Simulation summary

r2SCAN predicts that La2CuMnS5 (Cmc21, #36) has a plasma frequency of 0.91 eV, a rms Fermi velocity of 1.39 ×10⁵ m/s, a resistivity times mean free path of 88.9 ×10⁻¹⁶ Ω m², a lowest plasma frequency of 0.54 eV, a highest plasma frequency of 1.05 eV and a resistivity times mean free path along best axis of 68.0 ×10⁻¹⁶ Ω m².

r2SCAN predicts that LaAu9Zn3 (C2/m, #12) has a plasma frequency of 4.85 eV, a rms Fermi velocity of 7.01 ×10⁵ m/s, a resistivity times mean free path of 15.5 ×10⁻¹⁶ Ω m², a lowest plasma frequency of 4.57 eV, a highest plasma frequency of 5.02 eV and a resistivity times mean free path along best axis of 14.6 ×10⁻¹⁶ Ω m².

r2SCAN gives NiPd2Pt5 (I4/mmm, #139) a plasma frequency of 5.15 eV, a rms Fermi velocity of 3.79 ×10⁵ m/s, a resistivity times mean free path of 8.21 ×10⁻¹⁶ Ω m², a lowest plasma frequency of 4.60 eV, a highest plasma frequency of 5.41 eV and a resistivity times mean free path along best axis of 7.46 ×10⁻¹⁶ Ω m².

r2SCAN gives Cu2Al (I4/mmm) a plasma frequency of 7.78 eV, a rms Fermi velocity of 11.5 ×10⁵ m/s, a resistivity times mean free path of 9.59 ×10⁻¹⁶ Ω m², a lowest plasma frequency of 6.51 eV, a highest plasma frequency of 8.34 eV and a resistivity times mean free path along best axis of 8.47 ×10⁻¹⁶ Ω m².

r2SCAN gives Ti2Mn4Ga3C3 (C2/c, #15) a plasma frequency of 2.74 eV, a rms Fermi velocity of 2.74 ×10⁵ m/s, a resistivity times mean free path of 19.9 ×10⁻¹⁶ Ω m², a lowest plasma frequency of 1.81 eV, a highest plasma frequency of 3.12 eV and a resistivity times mean free path along best axis of 16.2 ×10⁻¹⁶ Ω m².

r2SCAN+U gives Ba3AcMn2O8 (Amm2, #38) a plasma frequency of 2.27 eV, a rms Fermi velocity of 8.40 ×10⁵ m/s, a resistivity times mean free path of 80.1 ×10⁻¹⁶ Ω m², a lowest plasma frequency of 0.04 eV, a highest plasma frequency of 2.88 eV and a resistivity times mean free path along best axis of 49.7 ×10⁻¹⁶ Ω m².

r2SCAN gives In4Ga (P4/nbm, #125) a plasma frequency of 7.17 eV, a rms Fermi velocity of 10.5 ×10⁵ m/s, a resistivity times mean free path of 10.6 ×10⁻¹⁶ Ω m², a lowest plasma frequency of 6.89 eV, a highest plasma frequency of 7.30 eV and a resistivity times mean free path along best axis of 10.3 ×10⁻¹⁶ Ω m².

r2SCAN predicts that MgIr5 (R32) has a plasma frequency of 3.32 eV, a rms Fermi velocity of 2.23 ×10⁵ m/s, a resistivity times mean free path of 11.1 ×10⁻¹⁶ Ω m², a lowest plasma frequency of 2.92 eV, a highest plasma frequency of 4.00 eV and a resistivity times mean free path along best axis of 8.28 ×10⁻¹⁶ Ω m².

r2SCAN gives LaSc2Al (P4/mmm, #123) a plasma frequency of 3.18 eV, a rms Fermi velocity of 3.67 ×10⁵ m/s, a resistivity times mean free path of 19.3 ×10⁻¹⁶ Ω m², a lowest plasma frequency of 2.80 eV, a highest plasma frequency of 3.36 eV and a resistivity times mean free path along best axis of 17.8 ×10⁻¹⁶ Ω m².

r2SCAN gives La2IrGa3 (Fmmm, #69) a plasma frequency of 2.61 eV, a rms Fermi velocity of 3.13 ×10⁵ m/s, a resistivity times mean free path of 26.4 ×10⁻¹⁶ Ω m², a lowest plasma frequency of 2.02 eV, a highest plasma frequency of 2.94 eV and a resistivity times mean free path along best axis of 20.1 ×10⁻¹⁶ Ω m².

r2SCAN gives La2Ag3ZnSn4 (P-4m2) a plasma frequency of 3.79 eV, a rms Fermi velocity of 7.02 ×10⁵ m/s, a resistivity times mean free path of 27.8 ×10⁻¹⁶ Ω m², a lowest plasma frequency of 1.63 eV, a highest plasma frequency of 4.49 eV and a resistivity times mean free path along best axis of 20.8 ×10⁻¹⁶ Ω m².

r2SCAN gives BaSr3Au (Pm-3m, #221) a plasma frequency of 2.42 eV, a rms Fermi velocity of 3.62 ×10⁵ m/s and a resistivity times mean free path of 34.0 ×10⁻¹⁶ Ω m².

r2SCAN gives MgZrAu4 (Cmmm, #65) a plasma frequency of 4.24 eV, a rms Fermi velocity of 6.14 ×10⁵ m/s, a resistivity times mean free path of 18.6 ×10⁻¹⁶ Ω m², a lowest plasma frequency of 3.90 eV, a highest plasma frequency of 4.73 eV and a resistivity times mean free path along best axis of 15.3 ×10⁻¹⁶ Ω m².

r2SCAN predicts that ScSi2 (Cmcm) has a plasma frequency of 5.50 eV, a rms Fermi velocity of 7.47 ×10⁵ m/s, a resistivity times mean free path of 12.8 ×10⁻¹⁶ Ω m², a lowest plasma frequency of 4.25 eV, a highest plasma frequency of 6.48 eV and a resistivity times mean free path along best axis of 9.67 ×10⁻¹⁶ Ω m².

r2SCAN gives SrMgZn (P-62m, #189) a plasma frequency of 4.16 eV, a rms Fermi velocity of 5.30 ×10⁵ m/s, a resistivity times mean free path of 16.6 ×10⁻¹⁶ Ω m², a lowest plasma frequency of 3.88 eV, a highest plasma frequency of 4.67 eV and a resistivity times mean free path along best axis of 12.3 ×10⁻¹⁶ Ω m².

r2SCAN gives CuAg14Au (Amm2, #38) a plasma frequency of 7.83 eV, a rms Fermi velocity of 12.1 ×10⁵ m/s, a resistivity times mean free path of 10.4 ×10⁻¹⁶ Ω m², a lowest plasma frequency of 7.61 eV, a highest plasma frequency of 7.96 eV and a resistivity times mean free path along best axis of 10.0 ×10⁻¹⁶ Ω m².